{"compound": "Cl substituting for Si at the coincidence interface of tetragonal WSi2(110) with N-terminated TiN(111)", "system": "one solute atom per 0.71 nm², matched at 4:9 surface cells, rotated by 0.2°, TiN strained by 1.2% and 0.4%", "method": "r2SCAN meta-GGA", "remark": "this method missed its lab check; an idealized interface, with no sites tried inside the TiN", "Rice-Wang change in work of separation per solute atom, solute on the TiN fracture surface (negative if embrittling) [eV]": -1.12, "shift in the work of separation per unit interface area due to segregation, for cleavage leaving the solute on TiN [J m⁻²]": -0.25}
{"compound": "Ru on the Al sublattice at the Σ5 (310)[001] symmetric tilt GB of θ-phase CuAl2", "system": "one solute per 0.91 nm² of boundary area", "method": "RPBE", "remark": "not checked against measurements", "Rice-Wang strengthening energy per solute atom (positive = strengthening, negative = embrittling), solute left at its as-cleaved site [eV]": 0.34}
{"compound": "Cu substituting for Si at the Σ11 (113)[1-10] symmetric tilt grain boundary in fluorite NiSi2", "system": "one solute atom per 0.72 nm²", "method": "DFT (PBEsol)", "remark": "not checked against measurements", "change in ideal work of separation per segregant atom, Rice-Wang thermodynamic model, segregant at its most favourable site on either fracture surface (negative if embrittling) [eV]": 0.59}
{"compound": "O at the Σ11 (332)[1-10] symmetric tilt grain boundary in fcc Cu", "system": "one solute atom per 1.20 nm²", "method": "DFT (PBEsol)", "remark": "only its sign in r2SCAN was checked against measurements", "change in ideal work of separation per segregant atom, Rice-Wang thermodynamic model, segregant at its most favourable site on either fracture surface (negative if embrittling) [eV]": -1.24}